First-principles data

r2SCAN meta-GGA gives an O atom (bonded to 3 In and 1 Zn; 3.17 Å from the defect) at interstitial H (charge +1; as a hydroxyl; nearest metals Zn at 2.5 Å, Ga at 2.6 Å, Zn at 2.6 Å, In at 2.6 Å and In at 2.8 Å) in amorphous InGaZnO4 with a low mass density of 4.75 g cm⁻³ (remark: not checked against measurements; a learned potential made the glass; without the cell's charged background, about 0.2 eV higher per unit of positive charge; with the core hole its sign may differ) an initial-state O 1s binding-energy shift (relative to its element's mean in the defect-free film) of 0.21 eV and an initial-state O 1s binding-energy shift (relative to the same atom without the defect) of 0.21 eV. r2SCAN meta-GGA predicts that an O atom (bonded to 2 In, 1 Ga and 1 Zn; 3.33 Å from the defect) at an O vacancy holding one H (charge -1; as H on metal; the missing O was bonded to 3 In and 1 Zn; nearest metals Ga at 1.6 Å, In at 1.7 Å, In at 2.4 Å, Zn at 3.0 Å and In at 3.6 Å) in amorphous multicomponent oxide with In, Ga and Zn cations in a mole ratio of 2:1:1 (remark: not checked against measurements; a learned potential made the glass; metals trap two of the electrons, and in HSE06 such forms are almost never as stable as charge +1; without the cell's charged background, about 0.2 eV higher per unit of positive charge; with the core hole its sign may differ) has an initial-state O 1s binding-energy shift (relative to its element's mean in the defect-free film) of 0.83 eV and an initial-state O 1s binding-energy shift (relative to the same atom without the defect) of 0.24 eV. r2SCAN meta-GGA predicts that an O atom (bonded to 3 In; 3.26 Å from the defect) at an O vacancy holding one H (charge +1; as H on metal; the missing O was bonded to 3 In and 1 Zn; nearest metals In at 2.0 Å, In at 2.2 Å, Zn at 2.3 Å, In at 2.4 Å and Zn at 3.2 Å) in amorphous In-Ga-Zn oxide (In:Ga:Zn = 4:1:1) (remark: not checked against measurements; a learned potential made the glass; without the cell's charged background, about 0.2 eV higher per unit of positive charge; with the core hole its sign may differ) has an initial-state O 1s binding-energy shift (relative to its element's mean in the defect-free film) of -0.30 eV and an initial-state O 1s binding-energy shift (relative to the same atom without the defect) of 0.06 eV. r2SCAN meta-GGA gives an O atom (bonded to 1 In and 2 Ga; to 2 In and 2 Ga without the defect; 3.22 Å from the defect) at an O vacancy (charge 0; the missing O was bonded to 1 In and 2 Ga; nearest metals Ga at 1.6 Å, In at 2.2 Å, Ga at 3.1 Å, Ga at 3.7 Å and In at 3.8 Å) in non-crystalline In-Ga oxide of metal composition In:Ga = 1:1 (remark: not checked against measurements; a learned potential made the glass; with the core hole its sign may differ) an initial-state O 1s binding-energy shift (relative to its element's mean in the defect-free film) of -0.14 eV and an initial-state O 1s binding-energy shift (relative to the same atom without the defect) of -0.24 eV. r2SCAN meta-GGA predicts that an O atom (bonded to 3 In and 1 Zn; 3.05 Å from the defect) at an O vacancy (charge 0; the missing O was bonded to 2 In and 1 Ga; nearest metals In at 1.7 Å, In at 2.3 Å, Ga at 2.4 Å, Ga at 3.1 Å and Zn at 3.5 Å) in amorphous multicomponent oxide with In, Ga and Zn cations in a mole ratio of 3:1:2 (remark: not checked against measurements; a learned potential made the glass; it may ionize in a larger cell; with the core hole its sign may differ) has an initial-state O 1s binding-energy shift (relative to its element's mean in the defect-free film) of 0.32 eV and an initial-state O 1s binding-energy shift (relative to the same atom without the defect) of 0.04 eV. r2SCAN meta-GGA gives an O atom (bonded to 2 In and 1 Zn; 3.64 Å from the defect) at an O vacancy holding two H (charge 0; as two H on metals; the missing O was bonded to 3 In and 1 Ga; nearest metals Ga at 1.9 Å, In at 2.3 Å, In at 2.6 Å, In at 2.6 Å and Ga at 3.3 Å) in amorphous In-Ga-Zn oxide (In:Ga:Zn = 2:1:2) (remark: not checked against measurements; a learned potential made the glass; with the core hole its sign may differ) an initial-state O 1s binding-energy shift (relative to its element's mean in the defect-free film) of -0.33 eV and an initial-state O 1s binding-energy shift (relative to the same atom without the defect) of 0.05 eV. r2SCAN meta-GGA predicts that an O atom (bonded to 1 In, 1 Ga and 1 Zn; 3.65 Å from the defect) at an O vacancy (charge 0; the missing O was bonded to 2 In and 2 Zn; nearest metals In at 1.7 Å, In at 2.2 Å, Zn at 2.2 Å, Zn at 2.6 Å and In at 3.4 Å) in amorphous multicomponent oxide with In, Ga and Zn cations in a mole ratio of 4:2:3 (remark: not checked against measurements; a learned potential made the glass; with the core hole its sign may differ) has an initial-state O 1s binding-energy shift (relative to its element's mean in the defect-free film) of -0.45 eV and an initial-state O 1s binding-energy shift (relative to the same atom without the defect) of -0.07 eV. r2SCAN meta-GGA gives an O atom (bonded to 3 In and 1 Ga; 2.65 Å from the defect) at an O vacancy (charge 0; the missing O was bonded to 3 In; nearest metals In at 1.3 Å, In at 1.9 Å, In at 2.5 Å, In at 3.6 Å and In at 3.6 Å) in amorphous multicomponent oxide with In, Ga and Zn cations in a mole ratio of 10:1:1 (remark: not checked against measurements; a learned potential made the glass; includes a lasting rearrangement of the glass; with the core hole its sign may differ) an initial-state O 1s binding-energy shift (relative to its element's mean in the defect-free film) of -0.03 eV and an initial-state O 1s binding-energy shift (relative to the same atom without the defect) of 0.15 eV. r2SCAN meta-GGA gives an O atom (of a hydroxyl; neighbours Ga at 1.89 Å (which has 4 O), In at 2.31 Å (6 O); H at 1.003 Å; 1.0 Å from the defect) at interstitial H (charge -1; as a hydroxyl; nearest metals Ga at 2.3 Å, In at 2.5 Å, Ga at 2.6 Å, In at 2.8 Å and Ga at 2.9 Å) in amorphous multicomponent oxide with In, Ga and Zn cations in a mole ratio of 1:2:1 (remark: not checked against measurements; a learned potential made the glass; it may ionize in a larger cell; metals trap two of the electrons, and in HSE06 such forms are almost never as stable as charge +1; includes a lasting rearrangement of the glass; without the cell's charged background, about 0.2 eV higher per unit of positive charge; with the core hole its sign may differ) an initial-state O 1s binding-energy shift (relative to its element's mean in the defect-free film) of 0.70 eV and an initial-state O 1s binding-energy shift (relative to the same atom without the defect) of 0.31 eV. r2SCAN meta-GGA predicts that an O atom (bonded to 1 In and 2 Zn; 2.82 Å from the defect) at an O vacancy holding two H (charge 0; as two H on metals; the missing O was bonded to 2 In and 1 Zn; nearest metals Zn at 1.9 Å, In at 2.0 Å, In at 2.1 Å, In at 3.1 Å and In at 3.4 Å) in non-crystalline In-Zn oxide of metal composition In:Zn = 1:1 (remark: not checked against measurements; a learned potential made the glass; includes a lasting rearrangement of the glass; with the core hole its sign may differ) has an initial-state O 1s binding-energy shift (relative to its element's mean in the defect-free film) of -0.55 eV and an initial-state O 1s binding-energy shift (relative to the same atom without the defect) of -0.19 eV. r2SCAN meta-GGA predicts that an O atom (of a hydroxyl; neighbours Zn at 1.97 Å (which has 4 O), In at 2.14 Å (5 O); H at 0.970 Å; 0.97 Å from the defect) at interstitial H (charge +1; as a hydroxyl; nearest metals Zn at 2.5 Å, Zn at 2.5 Å, In at 2.7 Å, Ga at 2.9 Å and Zn at 3.0 Å) in amorphous multicomponent oxide with In, Ga and Zn cations in a mole ratio of 1:3:6 (remark: not checked against measurements; a learned potential made the glass; the structure isn't a minimum in HSE06; without the cell's charged background, about 0.2 eV higher per unit of positive charge; with the core hole its sign may differ) has an initial-state O 1s binding-energy shift (relative to its element's mean in the defect-free film) of 0.56 eV and an initial-state O 1s binding-energy shift (relative to the same atom without the defect) of 1.00 eV. r2SCAN meta-GGA predicts that an O atom (bonded to 1 In and 2 Ga; 2.79 Å from the defect) at interstitial H (charge +1; as a hydroxyl; nearest metals Zn at 2.3 Å, Ga at 2.4 Å, Ga at 2.7 Å, Zn at 2.9 Å and Zn at 3.1 Å) in amorphous multicomponent oxide with In, Ga and Zn cations in a mole ratio of 1:1:2 (remark: not checked against measurements; a learned potential made the glass; includes a lasting rearrangement of the glass; without the cell's charged background, about 0.2 eV higher per unit of positive charge; with the core hole its sign may differ) has an initial-state O 1s binding-energy shift (relative to its element's mean in the defect-free film) of 0.83 eV and an initial-state O 1s binding-energy shift (relative to the same atom without the defect) of 0.05 eV. r2SCAN meta-GGA predicts that an O atom (bonded to 2 Ga and 1 Zn; 3.05 Å from the defect) at an O vacancy (charge 0; the missing O was bonded to 1 Ga and 3 Zn; nearest metals Zn at 1.5 Å, Ga at 1.7 Å, Zn at 1.8 Å, Zn at 2.5 Å and Ga at 3.3 Å) in amorphous Ga-Zn oxide (Ga:Zn = 1:1) (remark: not checked against measurements; a learned potential made the glass; with the core hole its sign may differ) has an initial-state O 1s binding-energy shift (relative to its element's mean in the defect-free film) of -0.15 eV and an initial-state O 1s binding-energy shift (relative to the same atom without the defect) of -0.18 eV. r2SCAN meta-GGA gives an O atom (bonded to 4 Zn; 3.86 Å from the defect) at interstitial H (charge +1; as a hydroxyl; nearest metals Zn at 2.4 Å, Zn at 2.6 Å, Zn at 2.6 Å, Zn at 2.6 Å and Zn at 2.7 Å) in non-crystalline Ga-Zn oxide of metal composition Ga:Zn = 1:5 (remark: not checked against measurements; a learned potential made the glass; without the cell's charged background, about 0.2 eV higher per unit of positive charge; with the core hole its sign may differ) an initial-state O 1s binding-energy shift (relative to its element's mean in the defect-free film) of 0.74 eV and an initial-state O 1s binding-energy shift (relative to the same atom without the defect) of 0.11 eV. r2SCAN meta-GGA predicts that an O atom (bonded to 4 Zn; 3.02 Å from the defect) at an O vacancy (charge 0; the missing O was bonded to 1 In and 3 Zn; nearest metals Zn at 1.7 Å, Zn at 1.8 Å, Zn at 2.1 Å, In at 2.2 Å and Zn at 2.9 Å) in non-crystalline In-Zn oxide of metal composition In:Zn = 1:5 (remark: not checked against measurements; a learned potential made the glass; it may ionize in a larger cell; with the core hole its sign may differ) has an initial-state O 1s binding-energy shift (relative to its element's mean in the defect-free film) of -0.02 eV and an initial-state O 1s binding-energy shift (relative to the same atom without the defect) of 0.03 eV. r2SCAN meta-GGA predicts that an O atom (neighbours In at 2.14 Å (which has 5 O), In at 2.18 Å (6 O), In at 2.29 Å (4 O), In at 2.34 Å (6 O); 2.76 Å from the defect) at an O vacancy (charge 0; the missing O was bonded to 3 In; nearest metals In at 1.7 Å, In at 2.0 Å, In at 2.1 Å, In at 3.7 Å and In at 3.7 Å) in non-crystalline In-Ga oxide of metal composition In:Ga = 3:1 (remark: not checked against measurements; a learned potential made the glass; the structure isn't a minimum in HSE06; it may ionize in a larger cell; with the core hole its sign may differ) has an initial-state O 1s binding-energy shift (relative to its element's mean in the defect-free film) of 0.40 eV and an initial-state O 1s binding-energy shift (relative to the same atom without the defect) of 0.44 eV. r2SCAN meta-GGA predicts that an O atom (bonded to 2 In and 2 Zn; to 3 In and 2 Zn without the defect; 3.06 Å from the defect) at an O vacancy (charge 0; the missing O was bonded to 2 In, 1 Ga and 1 Zn; nearest metals Ga at 1.7 Å, Zn at 1.7 Å, In at 2.5 Å, In at 3.0 Å and Ga at 3.5 Å) in amorphous multicomponent oxide with In, Ga and Zn cations in a mole ratio of 5:1:3 (remark: not checked against measurements; a learned potential made the glass; with the core hole its sign may differ) has an initial-state O 1s binding-energy shift (relative to its element's mean in the defect-free film) of 0.08 eV and an initial-state O 1s binding-energy shift (relative to the same atom without the defect) of -0.24 eV. r2SCAN meta-GGA gives an O atom (bonded to 3 In and 1 Ga; 2.49 Å from the defect) at interstitial H (charge -1; as a hydroxyl; nearest metals Ga at 2.4 Å, In at 2.6 Å, In at 2.7 Å, In at 3.2 Å and In at 3.2 Å) in amorphous multicomponent oxide with In, Ga and Zn cations in a mole ratio of 2:2:1 (remark: not checked against measurements; a learned potential made the glass; metals trap two of the electrons, and in HSE06 such forms are almost never as stable as charge +1; includes a lasting rearrangement of the glass; without the cell's charged background, about 0.2 eV higher per unit of positive charge; with the core hole its sign may differ) an initial-state O 1s binding-energy shift (relative to its element's mean in the defect-free film) of -0.03 eV and an initial-state O 1s binding-energy shift (relative to the same atom without the defect) of 0.13 eV. r2SCAN meta-GGA gives an O atom (bonded to 1 In, 1 Ga and 1 Zn; 3.61 Å from the defect) at interstitial H (charge +1; as a hydroxyl; nearest metals Zn at 2.4 Å, Ga at 2.5 Å, In at 2.6 Å, In at 2.9 Å and Ga at 3.0 Å) in amorphous In-Ga-Zn oxide (In:Ga:Zn = 3:2:1) (remark: not checked against measurements; a learned potential made the glass; without the cell's charged background, about 0.2 eV higher per unit of positive charge; with the core hole its sign may differ) an initial-state O 1s binding-energy shift (relative to its element's mean in the defect-free film) of 0.22 eV and an initial-state O 1s binding-energy shift (relative to the same atom without the defect) of 0.20 eV. r2SCAN meta-GGA gives an O atom (bonded to 4 Ga; 2.42 Å from the defect) at interstitial H (charge -1; as H on metal; nearest metals Ga at 1.5 Å, Ga at 2.1 Å, In at 2.8 Å, Ga at 2.8 Å and In at 2.9 Å) in non-crystalline In-Ga oxide of metal composition In:Ga = 1:2 (remark: not checked against measurements; a learned potential made the glass; usually not the lowest form at this charge; without the cell's charged background, about 0.2 eV higher per unit of positive charge; with the core hole its sign may differ) an initial-state O 1s binding-energy shift (relative to its element's mean in the defect-free film) of -0.23 eV and an initial-state O 1s binding-energy shift (relative to the same atom without the defect) of -0.18 eV. r2SCAN meta-GGA predicts that an O atom (neighbours Zn at 1.94 Å (which has 5 O), Zn at 1.99 Å (4 O), Zn at 2.00 Å (4 O), Zn at 2.01 Å (4 O)) in amorphous In-Zn oxide (In:Zn = 1:3) (defect-free, quenched sample 3) (remark: not checked against measurements; a learned potential made the glass) has an initial-state O 1s binding-energy shift (relative to its element's mean in the defect-free film) of 0.36 eV. r2SCAN meta-GGA gives an O atom (bonded to 3 In and 1 Zn; 2.79 Å from the defect) at interstitial H (charge +1; as a hydroxyl; nearest metals In at 2.6 Å, Zn at 2.6 Å, In at 2.7 Å, In at 3.1 Å and In at 3.2 Å) in non-crystalline In-Zn oxide of metal composition In:Zn = 2:1 (remark: not checked against measurements; a learned potential made the glass; includes a lasting rearrangement of the glass; without the cell's charged background, about 0.2 eV higher per unit of positive charge; with the core hole its sign may differ) an initial-state O 1s binding-energy shift (relative to its element's mean in the defect-free film) of 0.19 eV and an initial-state O 1s binding-energy shift (relative to the same atom without the defect) of -0.06 eV. r2SCAN meta-GGA gives an O atom (bonded to 4 In; 3.30 Å from the defect) at interstitial H (charge -1; as a hydroxyl; nearest metals In at 2.7 Å, In at 2.8 Å, In at 2.8 Å, In at 2.8 Å and In at 2.9 Å) in amorphous In-Zn oxide (In:Zn = 5:1) (remark: not checked against measurements; a learned potential made the glass; metals trap two of the electrons, and in HSE06 such forms are almost never as stable as charge +1; includes a lasting rearrangement of the glass; without the cell's charged background, about 0.2 eV higher per unit of positive charge; with the core hole its sign may differ) an initial-state O 1s binding-energy shift (relative to its element's mean in the defect-free film) of 0.62 eV and an initial-state O 1s binding-energy shift (relative to the same atom without the defect) of 0.12 eV. r2SCAN meta-GGA predicts that an O atom (neighbours Zn at 1.93 Å (which has 4 O), Zn at 1.98 Å (4 O), Zn at 1.99 Å (4 O), Zn at 2.00 Å (4 O)) in amorphous multicomponent oxide with In, Ga and Zn cations in a mole ratio of 1:3:2 (quenched structure 7, no defects) (remark: not checked against measurements; a learned potential made the glass) has an initial-state O 1s binding-energy shift (relative to its element's mean in the defect-free film) of -0.27 eV.